Computed values

formula, case, functional, remark, result
N diffusion along the coincidence interface of Ru(0001) with O-terminated α-quartz SiO2(0001), "matched at 13:4 surface cells, rotated by 13.9°, SiO2 strained by -0.9% and -0.9%", DFT-r2SCAN, this method missed its lab check; an idealized interface, ΔE_sub of N relative to the most stable N state there 1.17 eV
N diffusion along the Σ = 5 symmetrical [001] tilt boundary on the (310) plane in body-centred cubic Ta, -, DFT-PBEsol, the same calculation in r2SCAN missed its lab check, ΔE_sub of N relative to the most stable N state there 0.93 eV; interstitial N energy relative to the most stable N site there 0.00 eV